When monoclinic cesium vanadium oxide Cs₄VO₄ (No. 15) is calculated with PBE+U, the magnetic moment is 0.1 Bohr magnetons per atom.
When FeCoPdNi (Pmmm) is calculated with PBEsol, the a is 3.561 Å, the cell length b is 3.581 Å, the c lattice constant is 3.693 Å, the theoretical density is 9.868 g/cm3 and the average nearest-neighbor distance is 2.525 Å.
When cubic gallium mononitride is calculated with HSE06, the theoretical VBM–CBM gap is 3.1 eV. In the lab, GaN (F-43m) shows a band gap of 3.3 eV (cubic).
When hexagonal ordered Hf₀.₅Ti₀.₅N (No. 187) (+1% uniaxial strain parallel to [11̄00]) is calculated with PBEsol, the mean transverse strain ε_trans is -0.202 %.
We ran PET-MAD-S 1.6 (machine-learned potential) on tetragonal ordered Hf₀.₅Ti₀.₅O₂ (No. 119) (under biaxial strain of -1.2% in the (001) plane) and found that its strain-induced change in total energy is 3.177 meV/atom and its average in-plane stress (tensile positive) is -3.319 GPa.
When Sr2TiNbO6 (P4/mmm) is calculated with MACE-MPA-0 (machine-learned potential), the mean atomic volume is 13 Å3/atom.
We ran SevenNet-0 (machine-learned potential) on tetragonal lanthanum yttrium aluminum oxide LaYAl₂O₆ (No. 123) (remark: without LO-TO splitting) and found that its highest optical phonon frequency at Γ is 784 cm^-1.
When KScTi2O6 (Amm2) is calculated with PBEsol, the average electron effective mass is 2.07 m₀.
We ran B3LYP on rhombohedral Al₄As₂NP (No. 160) and found that its theoretical smallest valence-to-conduction band gap at the same k-point is 0.858 eV.
We ran WC on monoclinic C₃Ge₃PbSi₅ (No. 6) and found that its theoretical VBM–CBM gap is 0.0 eV.
When orthorhombic sodium lithium magnesium fluoride NaLiMg₂F₆ (No. 38) (+2% biaxial strain parallel to (100), zero out-of-plane strain) is calculated with r2SCAN, the average nearest-neighbor distance is 2.011 Å, the distance from lithium to the closest atom in its first coordination shell is 1.979 Å and the maximum first-shell bond length around lithium is 1.979 Å.
When trigonal Mg₂S₃SeZn₂ (No. 156) (+2.4% biaxial strain parallel to (101̄0), zero out-of-plane strain) is calculated with HSE06@PBE, the theoretical smallest valence-to-conduction band gap at the same k-point is 2.727 eV.
When hexagonal intermetallic CoAg₃ (No. 187) (under biaxial strain of -1% in the (0001) plane) is calculated with RPBE, the magnetic moment is 0.4 Bohr magnetons per atom.
When α-alane (aluminum trihydride) (+1% uniaxial strain parallel to [0001]) is calculated with LDA, the softest optical mode frequency at q = 0 (negative if unstable) is 269.6 cm^-1.
We ran r2SCAN on caesium-I and found that its a is 6.267 Å, its theoretical density is 1.793 g/cm3, its average nearest-neighbor distance is 5.427 Å, its distance from cesium to the closest atom in its first coordination shell is 5.427 Å and its maximum first-shell bond length around cesium is 5.427 Å. In experiments on Cs (Im-3m), a = 6.062 Å (bcc) and the density is 1.9 g/cm³ (at STP).
We ran PET-OMat-S (machine-learned potential) on rhombohedral gallium indium nitride Ga₂InN₃ (No. 146) (-0.8% uniaxial strain parallel to [0001]) and found that its strain-induced change in total energy is 0.704 meV/atom and its axial stress under uniaxial loading (tensile positive) is -2.095 GPa.
We ran MACE-MPA-0 (machine-learned potential) on orthorhombic barium strontium copper oxide BaSrCu₂O₄ (No. 38) (+1.6% uniaxial strain parallel to [100]) and found that its strain-induced change in total energy is 1.760 meV/atom and its axial stress under uniaxial loading (tensile positive) is 2.181 GPa.
When BiFeO3 (P4mm) (+1.6% biaxial strain in the (001) plane, other dimensions held) is calculated with mBJ, the theoretical VBM–CBM gap is 2.4 eV.
We ran vdW-DF-C09 on a sheet of GeSc₂Se₄ (-1.5% in-plane biaxial strain) (remark: doubtful) and found that its E_vac − E_VBM is 5.2 eV.
When trigonal gallium aluminum indium phosphide GaAlInP₃ (No. 156) is calculated with PBEsol, the formation energy from the elements is -0.4 eV atom⁻¹.
When ZrTaWN3 (P3m1) is calculated with LAK, the density of states within about 0.2 eV of the Fermi energy is 0.429 states/eV per atom.
When monoclinic SSeSn (No. 8) is calculated with PBE+D3(BJ), the mean atomic volume is 24 Å3/atom.
When Ga4AlAs5 (Imm2) (+1.5% uniaxial strain along [010]) is calculated with r2SCAN, the maximum first-shell bond length around aluminum is 2.468 Å.
We ran SevenNet-l3i5 (machine-learned potential) on rhombohedral CSeTiZn (No. 160) (remark: without LO-TO splitting) and found that its highest optical phonon frequency at Γ is 775 cm^-1.
When rhombohedral AlAsInP (No. 160) is calculated with PBEsol, the theoretical smallest valence-to-conduction band gap at the same k-point is 1.170 eV.
We ran r2SCAN on rhombohedral hafnium zirconium titanium nitride HfZrTi₂N₄ (No. 160) and found that its theoretical VBM–CBM gap is 0.0 eV.
We ran HSE06@PBE on orthorhombic Hf₂N₂S (No. 71) and found that its theoretical VBM–CBM gap is 3.3 eV.
We ran PBE on tetragonal sodium neodymium bismuth iodide NaNdBiI (No. 123) (remark: doubtful: the run may have ended in a false, metastable or unconverged electronic or spin state) and found that its mean atomic volume is 35 Å3/atom.
When h-BN (P63/mmc) (+3.38% shear strain between [1-100] and [11-20]) is calculated with rev-vdW-DF2, the average nearest-neighbor distance is 1.437 Å, the distance from nitrogen to the closest atom in its first coordination shell is 1.437 Å and the maximum first-shell bond length around nitrogen is 1.462 Å.
We ran PBEsol on a sheet of molybdenum tin sulfide MoSnS₄ (using the ZrSnS₄ cell parameters) and found that its average nearest-neighbor distance is 2.435 Å, its out-of-plane distance between the outermost atoms is 2.770 Å and its average of the 6 shortest interatomic distances from the Mo site is 2.433 Å.
We ran r2SCAN on orthorhombic ruthenium germanide RuGe₂ (No. 64) (under biaxial strain of +2% in the (001) plane) and found that its density of states within about 0.4 eV of the Fermi energy is 0.542 states/eV per atom, its strain-induced change in total energy is 5.651 meV/atom and its average in-plane stress (tensile positive) is 2.843 GPa.
When orthorhombic ordered Hf₀.₅Zr₀.₅O₂ (No. 59) (under biaxial strain of +2% in the (001) plane) is calculated with PBEsol, the mean atomic volume is 11 Å3/atom.